First-principles data

With r2SCAN with HSE06 band edges, we obtain for $\mathrm{N_{O}}$ in orthorhombic lanthanum tantalate (site 4a at 0 0.47 0.39) (remark: The perfect crystal gains by a distortion that a defect or a carrier set off in another calculation, so it is probably unstable at 0 K, and these numbers are for the undistorted form) an emission width at 300 K (electron capture at charge 0) of 0.72 eV. With DFT-HSE06, we obtain for $\mathrm{Cr_{Sc}}$ in ScAl$_7$N$_8$ [Cm] an emission width at 300 K (hole capture at charge 0) of 0.65 eV. With DFT-HSE06, we obtain for $\mathrm{Nb_{Hf}}$ in hafnon (hafnium silicate) an emission width at 300 K (electron capture at charge +1) of 0.74 eV. Calculations on $\mathrm{Si_{Ti}}$ in Ti$_2$O(PO$_4$)$_2$ [P$\bar{1}$] (site 2i at 0.14 0.38 0.31) with r2SCAN with HSE06 band edges yield an emission width at 300 K (electron capture at charge +1) of 0.79 eV.